Relaxed structures from a DFT study of F on C's site at the Si core of the basal 90° Shockley partial in SiC (P63mc)

They can include metastable forms and reference structures, such as a clean host or a free molecule. Learned potentials proposed many of the starting structures, and made any amorphous part.

The defect in the dipole's cell (C447FSi448, net moment 1 μB), relaxed in r2SCAN:
896
Lattice="19.5304 -20.1947 -1.4829 17.7455 20.1947 1.5496 0 0 12.3107" pbc="T T T"
C 7.013 -2.979 -0.085
Si 5.335 -2.253 -0.102
C 19.101 -17.97 -0.023
Si 20.899 -17.346 -0.028
C 20.982 -15.451 -0.006
C 15.686 -15.425 -0.002
Si 17.46 -14.803 -0.001
Si 22.775 -14.828 -0.001
C 17.498 -12.908 0.018
C 22.814 -12.922 0.024
Si 15.735 -12.276 0.019
Si 21.041 -12.287 0.022
Si 26.389 -12.318 0.046
C 10.429 -10.416 0.026
C 15.737 -10.396 0.034
C 21.053 -10.39 0.039
Si 13.963 -9.78 0.035
Si 19.273 -9.759 0.04
Si 24.62 -9.752 0.048
C 8.649 -7.95 0.005
Si 10.422 -7.357 0.037
C 31.817 -5.32 0.038
Si 6.936 -4.852 -0.033
Si 28.229 -4.644 0.046
C 33.735 -2.812 0.009
C 28.24 -2.702 0.025
Si 31.967 -2.151 0.002
C 26.4 -10.4 0.053
C 13.943 -7.9 0.051
C 19.253 -7.862 0.057
C 24.619 -7.833 0.061
C 29.977 -7.834 0.056
Si 15.698 -7.258 0.058
Si 21.025 -7.229 0.061
Si 26.404 -7.194 0.066
C 10.414 -5.507 0.06
C 15.647 -5.374 0.08
C 20.974 -5.336 0.077
C 26.398 -5.263 0.084
Si 12.14 -4.819 0.081
Si 17.394 -4.726 0.081
Si 22.741 -4.689 0.083
C 12.085 -2.934 0.127
C 17.279 -2.834 0.1
C 22.629 -2.794 0.1
Si 15.482 -2.218 0.114
Si 20.796 -2.181 0.097
C 15.254 -0.333 0.141
C 20.581 -0.298 0.104
Si 18.771 0.327 0.109
Si 10.321 -2.408 0.153
Si 26.383 -2.369 0.168
Si 13.427 0.278 0.19
C 9.897 -0.574 0.45
F 26.742 -0.716 1.041
C 8.311 -0.558 1.099
C 4.439 -2.875 1.45
Si 7.892 -2.391 1.441
C 2.932 -0.318 1.419
C 29.561 -0.189 1.386
Si 4.759 0.293 1.369
C 4.938 2.184 1.433
Si 6.777 2.767 1.439
Si 18.241 -17.333 1.518
C 23.656 -15.472 1.534
C 18.327 -15.441 1.535
Si 14.836 -14.772 1.541
Si 20.109 -14.813 1.537
Si 7.768 -7.349 1.537
C 7.781 -5.494 1.52
Si 2.715 -2.213 1.456
Si 34.67 -2.184 1.542
Si 29.225 -2.065 1.55
C 34.875 -0.291 1.514
Si 36.68 0.333 1.516
Si 31.381 0.388 1.469
C 31.574 2.276 1.52
Si 33.353 2.88 1.528
Si 28.176 3.005 1.541
C 6.82 4.675 1.494
Si 10.433 10.431 1.546
C 15.801 12.31 1.534
C 21.101 12.286 1.534
Si 17.586 12.933 1.53
Si 22.873 12.889 1.535
Si 12.246 12.97 1.535
C 17.646 14.825 1.511
C 22.91 14.765 1.512
Si 14.103 15.485 1.513
Si 19.437 15.453 1.504
C 19.556 17.35 1.475
Si 17.812 17.996 1.48
C 14.859 -12.89 1.557
C 20.151 -12.913 1.557
C 25.488 -12.947 1.578
Si 13.091 -12.274 1.558
Si 18.382 -12.283 1.559
Si 23.712 -12.297 1.568
C 13.088 -10.406 1.57
C 18.389 -10.393 1.576
C 23.726 -10.391 1.583
Si 11.314 -9.807 1.568
Si 16.614 -9.764 1.577
Si 21.941 -9.757 1.583
Si 27.293 -9.755 1.596
C 11.303 -7.945 1.577
C 16.59 -7.874 1.594
C 21.928 -7.853 1.597
C 27.3 -7.826 1.604
Si 13.055 -7.298 1.591
Si 18.354 -7.241 1.598
Si 23.705 -7.219 1.603
Si 29.089 -7.189 1.601
C 13.021 -5.424 1.616
C 18.298 -5.353 1.616
C 23.664 -5.322 1.617
C 29.108 -5.261 1.599
Si 9.544 -4.917 1.6
Si 14.754 -4.752 1.623
Si 20.057 -4.711 1.619
Si 25.441 -4.687 1.644
Si 30.936 -4.668 1.58
C 19.938 -2.818 1.632
C 31.006 -2.764 1.558
Si 18.128 -2.2 1.638
Si 23.517 -2.144 1.619
C 17.921 -0.315 1.647
C 23.337 -0.256 1.597
Si 21.465 0.349 1.616
C 10.509 2.084 1.645
C 15.937 2.203 1.638
C 21.25 2.235 1.618
C 26.432 2.308 1.618
Si 12.303 2.768 1.641
Si 17.7 2.84 1.624
Si 22.976 2.9 1.62
C 12.236 4.671 1.6
C 17.613 4.728 1.599
C 22.917 4.778 1.601
C 28.172 4.855 1.554
Si 8.626 5.285 1.56
Si 14.02 5.331 1.597
Si 19.378 5.369 1.594
Si 24.663 5.436 1.592
Si 29.946 5.445 1.554
C 8.636 7.217 1.555
C 13.992 7.238 1.575
C 19.338 7.261 1.576
C 24.643 7.304 1.577
C 29.951 7.316 1.567
Si 12.205 7.861 1.568
Si 17.558 7.881 1.573
Si 22.868 7.898 1.575
Si 28.179 7.921 1.568
C 12.209 9.774 1.552
C 17.551 9.772 1.555
C 22.857 9.77 1.56
Si 15.777 10.408 1.551
Si 21.089 10.4 1.553
Si 26.398 10.381 1.565
C 9.559 -3.087 1.664
C 14.653 -2.859 1.651
C 25.371 -2.783 1.666
Si 12.868 -2.26 1.675
Si 16.107 0.31 1.668
C 12.577 -0.378 1.756
Si 10.705 0.185 1.888
Si 26.781 0.589 2.21
Si 7.492 0.207 2.748
C 5.62 -0.359 2.879
Si 6.936 -4.852 3.044
C 7.013 -2.978 2.993
Si 5.334 -2.253 2.976
C 32.222 -0.261 3.02
Si 2.072 0.321 2.967
Si 34.027 0.349 3.047
Si 28.904 0.571 2.985
C 7.685 2.105 2.968
C 2.24 2.213 2.989
Si 4.054 2.826 2.98
Si 5.929 5.331 3.035
C 20.291 14.809 3.047
Si 22.072 15.423 3.042
Si 16.781 15.466 3.047
C 16.896 17.364 3.024
C 19.102 -17.969 3.055
Si 20.899 -17.346 3.05
C 20.983 -15.451 3.072
C 15.691 -15.422 3.077
Si 17.463 -14.801 3.079
Si 22.775 -14.828 3.077
C 17.5 -12.907 3.096
C 22.814 -12.922 3.102
Si 15.737 -12.274 3.098
Si 21.041 -12.287 3.101
Si 26.389 -12.318 3.124
C 10.429 -10.416 3.103
C 15.737 -10.395 3.113
C 21.052 -10.392 3.118
C 26.4 -10.4 3.131
Si 13.963 -9.779 3.113
Si 19.273 -9.759 3.119
Si 24.62 -9.752 3.127
C 8.649 -7.95 3.082
C 13.943 -7.9 3.128
C 19.253 -7.861 3.135
C 24.617 -7.835 3.14
C 29.978 -7.834 3.139
Si 10.422 -7.356 3.115
Si 15.698 -7.258 3.136
Si 21.024 -7.229 3.139
Si 26.403 -7.19 3.148
C 10.414 -5.507 3.138
C 31.819 -5.322 3.119
Si 28.186 -4.585 3.132
C 33.738 -2.811 3.087
C 28.174 -2.607 3.112
Si 31.971 -2.149 3.085
C 34.201 2.24 3.066
C 29.034 2.423 3.076
Si 9.544 2.691 3.137
Si 30.782 2.959 3.075
C 9.527 4.625 3.117
C 14.934 4.71 3.14
C 20.274 4.74 3.135
C 25.549 4.82 3.125
C 30.819 4.827 3.089
Si 11.32 5.295 3.129
Si 16.708 5.354 3.134
Si 22.027 5.391 3.135
Si 27.303 5.462 3.102
C 11.311 7.218 3.109
C 16.671 7.253 3.114
C 21.993 7.275 3.116
C 27.294 7.323 3.105
Si 9.531 7.861 3.095
Si 14.885 7.872 3.111
Si 20.218 7.888 3.112
Si 25.521 7.914 3.112
C 9.539 9.784 3.085
C 14.883 9.772 3.093
C 20.207 9.771 3.095
C 25.512 9.774 3.105
Si 13.107 10.414 3.089
Si 18.439 10.406 3.091
Si 23.739 10.388 3.096
C 13.129 12.326 3.076
C 18.459 12.301 3.072
C 23.741 12.261 3.078
Si 14.922 12.944 3.071
Si 20.236 12.92 3.069
C 14.978 14.841 3.054
C 15.647 -5.374 3.157
C 20.973 -5.335 3.154
C 26.388 -5.269 3.166
Si 12.141 -4.819 3.159
Si 17.394 -4.726 3.159
Si 22.742 -4.688 3.157
C 12.085 -2.934 3.205
C 17.28 -2.834 3.176
C 22.641 -2.786 3.16
Si 10.321 -2.408 3.231
Si 15.483 -2.218 3.191
Si 20.806 -2.181 3.165
Si 26.223 -2.098 3.238
C 15.255 -0.334 3.216
C 20.605 -0.297 3.159
Si 18.782 0.326 3.172
Si 24.04 0.372 3.223
C 13.244 2.17 3.192
C 18.605 2.217 3.163
C 23.857 2.263 3.16
Si 15.018 2.818 3.173
Si 20.355 2.853 3.156
Si 25.559 2.961 3.172
Si 13.427 0.278 3.267
C 25.785 -0.255 3.426
C 9.897 -0.574 3.527
C 8.31 -0.558 4.177
Si 4.759 0.293 4.447
C 4.438 -2.874 4.527
Si 7.892 -2.391 4.518
Si 2.714 -2.213 4.533
C 2.93 -0.317 4.497
C 29.651 -0.192 4.516
C 4.937 2.184 4.51
Si 6.777 2.767 4.516
C 18.006 19.892 4.535
Si 18.245 -17.332 4.598
C 23.656 -15.471 4.612
C 18.329 -15.44 4.614
Si 14.833 -14.776 4.619
Si 20.11 -14.812 4.616
C 14.858 -12.892 4.634
C 20.151 -12.913 4.636
Si 13.091 -12.272 4.636
Si 18.383 -12.282 4.638
Si 23.712 -12.297 4.646
C 13.089 -10.405 4.648
Si 11.314 -9.807 4.645
Si 7.768 -7.349 4.615
C 7.781 -5.494 4.598
C 31.004 -2.763 4.633
Si 34.673 -2.185 4.62
Si 29.216 -2.044 4.625
C 34.878 -0.291 4.589
Si 36.682 0.334 4.592
Si 31.427 0.386 4.574
C 31.594 2.277 4.606
Si 33.363 2.883 4.612
Si 28.171 3.018 4.632
C 6.819 4.675 4.572
C 28.177 4.87 4.634
Si 8.626 5.285 4.638
Si 29.948 5.451 4.633
C 8.636 7.217 4.633
C 29.954 7.321 4.645
Si 12.205 7.861 4.646
Si 28.179 7.92 4.646
C 12.209 9.774 4.63
C 17.551 9.772 4.633
C 22.858 9.769 4.637
Si 10.433 10.432 4.626
Si 15.777 10.407 4.629
Si 21.09 10.399 4.631
Si 26.398 10.381 4.643
C 15.802 12.309 4.612
C 21.101 12.286 4.612
Si 17.586 12.933 4.608
Si 22.873 12.889 4.612
Si 12.246 12.97 4.614
C 17.646 14.825 4.589
C 22.91 14.765 4.589
Si 14.104 15.485 4.592
Si 19.437 15.453 4.582
C 19.556 17.35 4.552
Si 17.812 17.996 4.557
C 25.488 -12.947 4.656
C 18.389 -10.393 4.654
C 23.725 -10.391 4.662
Si 16.614 -9.764 4.656
Si 21.942 -9.756 4.66
Si 27.293 -9.752 4.674
C 11.303 -7.945 4.654
C 16.59 -7.873 4.672
C 21.928 -7.851 4.675
C 27.299 -7.824 4.683
Si 13.055 -7.298 4.669
Si 18.354 -7.241 4.676
Si 23.706 -7.212 4.68
Si 29.083 -7.175 4.675
C 13.021 -5.424 4.694
C 18.299 -5.353 4.694
C 23.664 -5.313 4.695
C 29.097 -5.24 4.668
Si 9.544 -4.917 4.678
Si 14.754 -4.752 4.701
Si 20.057 -4.71 4.695
Si 25.444 -4.656 4.715
Si 30.93 -4.661 4.656
C 9.559 -3.087 4.742
C 14.654 -2.859 4.729
C 19.943 -2.816 4.705
Si 18.131 -2.199 4.712
Si 23.483 -2.151 4.722
C 17.927 -0.314 4.716
C 23.19 -0.279 4.739
Si 16.109 0.31 4.741
Si 21.408 0.34 4.721
C 10.509 2.084 4.723
C 15.937 2.202 4.714
C 21.242 2.232 4.698
C 26.432 2.38 4.704
Si 12.303 2.768 4.719
Si 17.699 2.838 4.7
Si 22.98 2.88 4.699
C 12.236 4.671 4.677
C 17.613 4.727 4.676
C 22.917 4.764 4.673
Si 14.02 5.331 4.674
Si 19.377 5.368 4.67
Si 24.663 5.427 4.667
C 13.992 7.238 4.652
C 19.338 7.26 4.653
C 24.643 7.299 4.65
Si 17.558 7.881 4.65
Si 22.869 7.897 4.651
C 25.344 -2.764 4.752
Si 12.869 -2.26 4.752
C 12.577 -0.378 4.833
Si 10.705 0.185 4.966
Si 26.628 0.52 4.977
Si 7.492 0.207 5.825
C 5.62 -0.359 5.956
Si 2.071 0.321 6.045
Si 28.801 0.541 6.026
C 7.685 2.105 6.045
C 19.103 -17.97 6.135
Si 20.9 -17.346 6.129
Si 6.936 -4.852 6.122
C 7.013 -2.979 6.071
Si 5.334 -2.253 6.053
C 32.257 -0.265 6.111
Si 34.043 0.348 6.132
C 2.239 2.213 6.067
C 34.209 2.24 6.148
C 29.012 2.4 6.149
Si 4.054 2.826 6.058
Si 30.766 2.942 6.149
Si 5.929 5.331 6.113
C 18.459 12.301 6.149
Si 14.923 12.944 6.148
Si 20.236 12.92 6.146
C 14.98 14.84 6.132
C 20.291 14.809 6.125
Si 22.072 15.424 6.12
Si 16.781 15.466 6.125
C 16.898 17.363 6.102
C 20.983 -15.451 6.151
C 15.689 -15.424 6.154
Si 17.462 -14.801 6.156
Si 22.775 -14.828 6.155
C 17.5 -12.907 6.174
C 22.814 -12.921 6.18
Si 15.736 -12.276 6.176
Si 21.041 -12.287 6.179
Si 26.389 -12.317 6.202
C 10.429 -10.414 6.181
C 15.737 -10.396 6.191
C 21.053 -10.391 6.196
C 26.4 -10.398 6.209
Si 13.963 -9.779 6.191
Si 19.272 -9.759 6.197
Si 24.62 -9.749 6.204
C 8.649 -7.951 6.16
C 13.943 -7.899 6.206
C 19.252 -7.862 6.213
C 24.617 -7.831 6.217
C 29.976 -7.829 6.213
Si 10.422 -7.357 6.192
Si 15.698 -7.258 6.214
Si 21.023 -7.23 6.216
Si 26.402 -7.18 6.224
C 10.414 -5.507 6.215
C 15.648 -5.374 6.235
C 20.969 -5.338 6.232
C 26.387 -5.26 6.241
C 31.817 -5.322 6.194
Si 12.141 -4.819 6.237
Si 17.395 -4.725 6.236
Si 22.738 -4.691 6.238
Si 28.183 -4.571 6.206
C 33.742 -2.815 6.164
C 28.172 -2.595 6.187
Si 31.976 -2.149 6.16
C 18.598 2.217 6.242
C 23.856 2.262 6.237
Si 9.544 2.691 6.215
Si 15.018 2.818 6.25
Si 20.349 2.855 6.233
Si 25.563 2.969 6.238
C 9.527 4.625 6.194
C 14.934 4.71 6.218
C 20.271 4.742 6.212
C 25.542 4.833 6.207
C 30.814 4.818 6.167
Si 11.32 5.295 6.207
Si 16.708 5.354 6.211
Si 22.027 5.387 6.208
Si 27.298 5.467 6.179
C 11.311 7.218 6.186
C 16.671 7.253 6.192
C 21.994 7.272 6.191
C 27.293 7.329 6.183
Si 9.531 7.862 6.173
Si 14.885 7.872 6.188
Si 20.219 7.887 6.189
Si 25.519 7.914 6.188
C 9.538 9.784 6.163
C 14.883 9.771 6.171
C 20.208 9.77 6.172
C 25.511 9.775 6.181
Si 13.107 10.414 6.166
Si 18.439 10.405 6.168
Si 23.739 10.389 6.174
C 13.13 12.325 6.153
C 23.741 12.262 6.156
C 12.085 -2.933 6.282
C 17.283 -2.832 6.253
C 22.618 -2.799 6.256
Si 10.322 -2.408 6.309
Si 15.485 -2.218 6.268
Si 20.792 -2.182 6.251
Si 26.214 -2.065 6.289
C 15.257 -0.333 6.291
C 20.559 -0.301 6.255
Si 13.428 0.278 6.343
Si 18.761 0.325 6.258
Si 24.018 0.367 6.294
C 13.244 2.17 6.269
C 25.778 -0.231 6.428
C 9.898 -0.574 6.605
C 8.31 -0.558 7.255
Si 4.759 0.293 7.524
C 4.438 -2.874 7.605
Si 7.892 -2.391 7.596
Si 2.714 -2.213 7.611
C 2.93 -0.317 7.575
C 29.66 -0.198 7.559
Si 31.421 0.383 7.639
C 4.937 2.184 7.588
Si 6.777 2.767 7.594
C 6.819 4.675 7.65
C 19.556 17.35 7.63
Si 17.812 17.996 7.635
C 18.005 19.892 7.614
Si 18.242 -17.334 7.676
C 23.656 -15.472 7.69
C 18.327 -15.441 7.692
Si 14.829 -14.778 7.695
Si 20.108 -14.813 7.694
C 14.856 -12.894 7.711
C 20.151 -12.913 7.714
C 25.488 -12.947 7.733
Si 13.09 -12.273 7.713
Si 18.382 -12.283 7.716
Si 23.712 -12.296 7.724
C 13.088 -10.406 7.726
C 18.389 -10.393 7.732
C 23.726 -10.389 7.739
Si 11.314 -9.806 7.723
Si 16.614 -9.764 7.734
Si 21.943 -9.754 7.738
C 11.303 -7.944 7.732
Si 7.768 -7.349 7.692
Si 13.055 -7.298 7.747
Si 29.084 -7.174 7.75
C 7.781 -5.494 7.676
C 29.097 -5.239 7.742
Si 30.931 -4.662 7.73
C 31.007 -2.765 7.707
Si 34.673 -2.185 7.697
Si 29.221 -2.04 7.689
C 34.881 -0.292 7.677
Si 36.683 0.333 7.675
C 31.589 2.274 7.681
Si 33.359 2.881 7.688
Si 28.159 3.02 7.694
C 22.914 4.768 7.748
C 28.175 4.872 7.709
Si 8.626 5.285 7.715
Si 19.376 5.369 7.748
Si 24.658 5.437 7.741
Si 29.945 5.45 7.708
C 8.636 7.217 7.71
C 13.992 7.239 7.73
C 19.338 7.262 7.73
C 24.64 7.307 7.729
C 29.953 7.321 7.722
Si 12.205 7.862 7.723
Si 17.558 7.881 7.728
Si 22.867 7.901 7.727
Si 28.179 7.922 7.723
C 12.208 9.776 7.707
C 17.551 9.772 7.71
C 22.856 9.772 7.714
Si 10.431 10.435 7.701
Si 15.778 10.407 7.706
Si 21.089 10.4 7.708
Si 26.398 10.381 7.72
C 15.802 12.309 7.689
C 21.101 12.286 7.689
Si 17.586 12.933 7.685
Si 22.873 12.889 7.69
Si 12.246 12.972 7.69
C 17.647 14.825 7.666
C 22.91 14.765 7.667
Si 14.104 15.484 7.668
Si 19.437 15.453 7.659
Si 27.293 -9.75 7.751
C 16.59 -7.874 7.75
C 21.93 -7.849 7.753
C 27.299 -7.82 7.759
Si 18.353 -7.241 7.754
Si 23.708 -7.208 7.757
C 13.021 -5.423 7.771
C 18.298 -5.353 7.773
C 23.667 -5.309 7.774
Si 9.544 -4.917 7.755
Si 14.755 -4.751 7.778
Si 20.057 -4.711 7.775
Si 25.446 -4.642 7.784
C 9.559 -3.087 7.819
C 14.655 -2.858 7.806
C 19.938 -2.818 7.791
C 25.348 -2.748 7.827
Si 12.87 -2.26 7.83
Si 18.127 -2.198 7.795
Si 23.483 -2.149 7.798
C 17.912 -0.314 7.802
C 23.174 -0.279 7.811
Si 16.102 0.31 7.822
Si 21.392 0.342 7.797
C 10.51 2.084 7.801
C 15.934 2.203 7.793
C 21.236 2.235 7.774
C 26.421 2.397 7.775
Si 12.303 2.768 7.797
Si 17.695 2.84 7.778
Si 22.975 2.883 7.768
C 12.237 4.671 7.755
C 17.612 4.728 7.754
Si 14.02 5.331 7.752
C 12.579 -0.377 7.911
Si 10.706 0.185 8.043
Si 26.64 0.539 7.961
Si 7.492 0.207 8.903
C 5.62 -0.359 9.034
Si 28.801 0.538 9.03
C 7.013 -2.978 9.148
Si 5.334 -2.253 9.131
Si 2.073 0.321 9.124
C 7.685 2.105 9.123
C 2.24 2.213 9.145
Si 4.055 2.826 9.136
C 19.101 -17.97 9.212
Si 20.899 -17.346 9.206
C 20.983 -15.451 9.228
C 15.684 -15.427 9.231
Si 17.459 -14.803 9.234
Si 22.775 -14.828 9.232
C 8.649 -7.951 9.237
Si 6.936 -4.852 9.2
C 33.74 -2.814 9.242
Si 31.973 -2.15 9.233
C 32.234 -0.265 9.195
Si 34.031 0.347 9.214
C 34.203 2.238 9.225
C 29.001 2.394 9.215
Si 30.757 2.94 9.219
C 30.81 4.816 9.242
Si 5.929 5.331 9.191
Si 9.531 7.862 9.249
C 9.537 9.785 9.239
C 14.884 9.771 9.248
Si 13.107 10.414 9.243
Si 18.438 10.406 9.246
C 13.13 12.325 9.23
C 18.459 12.301 9.227
C 23.74 12.261 9.234
Si 14.923 12.944 9.225
Si 20.235 12.92 9.224
C 14.98 14.839 9.209
C 20.291 14.809 9.203
Si 22.072 15.424 9.198
Si 16.782 15.466 9.202
C 16.899 17.363 9.18
C 17.498 -12.909 9.251
C 22.814 -12.921 9.257
Si 15.734 -12.277 9.253
Si 21.041 -12.286 9.256
Si 26.389 -12.317 9.279
C 10.429 -10.415 9.259
C 15.736 -10.397 9.269
C 21.053 -10.389 9.273
C 26.4 -10.399 9.285
Si 13.963 -9.78 9.269
Si 19.273 -9.759 9.274
Si 24.62 -9.749 9.281
C 13.943 -7.9 9.284
C 19.253 -7.861 9.291
C 24.618 -7.83 9.295
C 29.979 -7.835 9.285
Si 10.422 -7.357 9.27
Si 15.698 -7.258 9.292
Si 21.025 -7.227 9.294
Si 26.402 -7.181 9.3
C 10.414 -5.507 9.293
C 15.647 -5.374 9.313
C 20.974 -5.334 9.312
C 26.388 -5.252 9.316
C 31.819 -5.322 9.269
Si 12.141 -4.819 9.314
Si 17.394 -4.725 9.315
Si 22.742 -4.685 9.316
Si 28.186 -4.577 9.277
C 17.28 -2.833 9.333
C 22.632 -2.791 9.343
C 28.173 -2.603 9.257
Si 15.483 -2.217 9.347
Si 20.793 -2.179 9.332
Si 26.233 -2.046 9.348
C 20.554 -0.299 9.335
Si 18.757 0.326 9.338
Si 24.005 0.373 9.338
C 13.244 2.17 9.348
C 18.597 2.219 9.319
C 23.848 2.27 9.31
Si 9.544 2.691 9.292
Si 15.017 2.818 9.329
Si 20.346 2.858 9.309
Si 25.551 2.982 9.296
C 9.528 4.625 9.272
C 14.934 4.71 9.296
C 20.271 4.744 9.29
C 25.537 4.843 9.281
Si 11.32 5.295 9.285
Si 16.708 5.355 9.29
Si 22.024 5.395 9.281
Si 27.296 5.469 9.252
C 11.311 7.218 9.264
C 16.671 7.253 9.27
C 21.993 7.278 9.268
C 27.293 7.329 9.261
Si 14.885 7.872 9.266
Si 20.218 7.889 9.266
Si 25.519 7.914 9.267
C 20.207 9.772 9.25
C 25.511 9.775 9.26
Si 23.738 10.389 9.251
C 12.086 -2.933 9.359
Si 10.322 -2.407 9.386
C 15.254 -0.333 9.373
Si 13.427 0.279 9.423
C 25.785 -0.213 9.454
C 9.898 -0.574 9.682
C 8.31 -0.558 10.332
C 29.567 -0.194 10.631
Si 4.759 0.293 10.602
C 4.439 -2.875 10.683
Si 7.892 -2.391 10.673
Si 2.715 -2.213 10.689
C 2.932 -0.318 10.653
Si 31.38 0.385 10.714
C 4.938 2.184 10.666
Si 6.777 2.767 10.672
C 6.82 4.675 10.727
C 17.647 14.825 10.744
C 22.91 14.765 10.745
Si 14.105 15.484 10.745
Si 19.437 15.453 10.737
C 19.556 17.35 10.708
Si 17.812 17.996 10.713
C 18.007 19.892 10.693
Si 18.24 -17.334 10.752
C 23.656 -15.472 10.767
C 18.326 -15.442 10.769
Si 14.826 -14.781 10.773
Si 20.108 -14.813 10.77
C 14.854 -12.897 10.789
C 20.15 -12.913 10.791
C 25.488 -12.947 10.811
Si 13.089 -12.274 10.79
Si 18.382 -12.283 10.792
Si 23.712 -12.297 10.801
C 13.088 -10.407 10.804
C 18.389 -10.393 10.809
C 23.726 -10.39 10.816
Si 11.313 -9.807 10.8
Si 16.614 -9.764 10.81
Si 21.944 -9.753 10.815
Si 27.293 -9.754 10.827
C 11.303 -7.945 10.81
C 16.59 -7.874 10.827
C 21.933 -7.846 10.831
C 27.3 -7.825 10.834
Si 7.768 -7.349 10.77
Si 13.055 -7.298 10.825
Si 18.354 -7.241 10.832
Si 23.713 -7.208 10.835
Si 29.089 -7.189 10.821
C 7.781 -5.494 10.753
C 13.021 -5.424 10.849
C 18.298 -5.353 10.85
C 29.108 -5.264 10.808
Si 9.544 -4.917 10.833
Si 30.935 -4.667 10.804
C 31.003 -2.764 10.781
Si 34.671 -2.185 10.775
Si 29.218 -2.063 10.752
C 34.879 -0.292 10.753
Si 36.682 0.333 10.752
C 21.237 2.239 10.849
C 31.574 2.271 10.756
C 26.404 2.418 10.838
Si 22.965 2.91 10.834
Si 33.351 2.878 10.764
Si 28.15 3.015 10.758
C 12.236 4.671 10.833
C 17.613 4.728 10.833
C 22.912 4.784 10.821
C 28.172 4.866 10.783
Si 8.626 5.285 10.793
Si 14.02 5.331 10.83
Si 19.377 5.37 10.827
Si 24.663 5.434 10.823
Si 29.942 5.447 10.782
C 8.636 7.217 10.788
C 13.992 7.238 10.808
C 19.339 7.262 10.808
C 24.643 7.304 10.811
C 29.952 7.318 10.799
Si 12.205 7.861 10.801
Si 17.558 7.881 10.806
Si 22.868 7.898 10.806
Si 28.179 7.922 10.8
C 12.209 9.774 10.784
C 17.551 9.773 10.788
C 22.857 9.77 10.792
Si 10.433 10.431 10.776
Si 15.777 10.407 10.784
Si 21.089 10.4 10.786
Si 26.398 10.381 10.798
C 15.802 12.309 10.767
C 21.101 12.286 10.767
Si 17.586 12.933 10.763
Si 22.873 12.889 10.768
Si 12.247 12.97 10.766
C 23.677 -5.299 10.853
Si 14.754 -4.751 10.856
Si 20.057 -4.71 10.852
Si 25.458 -4.652 10.862
C 9.559 -3.087 10.897
C 14.653 -2.859 10.885
C 19.937 -2.817 10.869
C 25.392 -2.697 10.927
Si 12.869 -2.26 10.908
Si 18.126 -2.198 10.873
Si 23.484 -2.125 10.887
C 17.918 -0.314 10.885
C 23.175 -0.261 10.872
Si 16.105 0.31 10.903
Si 21.398 0.348 10.869
C 10.509 2.084 10.878
C 15.936 2.203 10.872
Si 12.303 2.768 10.875
Si 17.698 2.84 10.857
C 12.578 -0.377 10.99
Si 10.706 0.185 11.121
Si 26.364 0.57 11.095
Si 7.493 0.207 11.981
C 5.621 -0.359 12.112
Si 28.741 0.542 12.108
Si 2.073 0.321 12.201
C 7.685 2.105 12.201
C 2.24 2.213 12.222
Si 4.055 2.825 12.213
C 32.22 -0.264 12.259
Si 34.025 0.347 12.285
Si 24.105 0.49 12.306
C 34.199 2.237 12.3
C 28.98 2.381 12.285
Si 30.749 2.934 12.294
C 9.527 4.625 12.35
C 30.802 4.809 12.319
Si 5.929 5.331 12.268
Si 27.302 5.466 12.332
C 11.311 7.218 12.342
C 16.671 7.253 12.347
C 21.994 7.275 12.349
C 27.296 7.327 12.339
Si 9.531 7.862 12.327
Si 14.885 7.872 12.344
Si 20.218 7.888 12.345
Si 25.521 7.914 12.346
C 9.539 9.784 12.317
C 14.883 9.772 12.326
C 20.207 9.771 12.328
C 25.512 9.775 12.338
Si 13.107 10.414 12.321
Si 18.439 10.406 12.324
Si 23.739 10.388 12.329
C 13.129 12.326 12.308
C 18.459 12.301 12.305
C 23.741 12.261 12.311
Si 14.923 12.944 12.304
Si 20.236 12.92 12.302
C 14.979 14.84 12.287
C 20.291 14.809 12.281
Si 22.072 15.423 12.275
Si 16.781 15.466 12.28
C 16.897 17.363 12.258
C 13.244 2.17 12.425
C 18.603 2.218 12.399
C 23.83 2.34 12.38
Si 9.544 2.691 12.37
Si 15.018 2.818 12.407
Si 20.354 2.858 12.388
Si 25.559 2.974 12.386
C 14.935 4.71 12.374
C 20.273 4.743 12.369
C 25.55 4.834 12.374
Si 11.32 5.295 12.362
Si 16.708 5.355 12.368
Si 22.027 5.392 12.365
C 18.007 19.892 13.77
